Computed values

Formula & Symmetry & Case & Functional & Remark & Result \\
\hline
V$_{8}$O$_{15}$ & #2 & +2.25% strain along [010], no Poisson relaxation & hybrid DFT (HSE06) & - & magnetization M 0.43 μ_B/atom \\
Pb$_{4}$H$_{6}$Cl$_{10}$Si$_{4}$ & #2 & - & DFT (LDA) & doubtful & m$_{e}$* 1.53 m0 \\